| Crystal | Space group | Theory | Result |
|---|---|---|---|
| beta-silver metavanadate | Cm | DFT (r2SCAN) | ΔG(*OH) 2.72 eV; OER overpotential 1.49 V; ΔG(OH* → O*) 2.17 eV; abs(ΔG_O* − ΔG_OH* − 1.6 eV) 0.57 eV |
| orthorhombic O<sub>3</sub>SmV | - | r2SCAN+U | ΔG(*OH) -1.16 eV; OER overpotential 1.85 V; ΔG(OH* → O*) 0.26 eV |
| BaO<sub>15</sub>V<sub>10</sub> | Cmce | r2SCAN+U | ΔG(*OH) -0.10 eV; OER overpotential 1.47 V; ΔG(OH* → O*) 0.24 eV; abs(ΔG_O* − ΔG_OH* − 1.6 eV) 1.36 eV |
| Ca2CoTeO6 | P21/c | r2SCAN+U | ΔG(*OH) 0.34 eV; OER overpotential 0.52 V; ΔG(OH* → O*) 1.75 eV; abs(ΔG_O* − ΔG_OH* − 1.6 eV) 0.15 eV |
| CrO<sub>6</sub>SmTe | P-31c | r2SCAN+U | ΔG(*OH) 0.56 eV; OER overpotential 0.69 V; ΔG(OH* → O*) 1.03 eV; abs(ΔG_O* − ΔG_OH* − 1.6 eV) 0.57 eV |
| alpha-gadolinium molybdate | - | DFT (r2SCAN) | ΔG(*OH) 2.39 eV; OER overpotential 1.20 V; ΔG(OH* → O*) 2.43 eV; abs(ΔG_O* − ΔG_OH* − 1.6 eV) 0.83 eV |
| Li<sub>4</sub>Mn<sub>3</sub>O<sub>7</sub> | P-1 | r2SCAN+U | ΔG(*OH) 1.16 eV; OER overpotential 0.42 V; ΔG(OH* → O*) 1.62 eV; abs(ΔG_O* − ΔG_OH* − 1.6 eV) 0.02 eV |
| BaO<sub>8</sub>V<sub>4</sub> | C2/m | r2SCAN+U | ΔG(*OH) -0.10 eV; OER overpotential 1.51 V; ΔG(OH* → O*) 0.34 eV; abs(ΔG_O* − ΔG_OH* − 1.6 eV) 1.26 eV |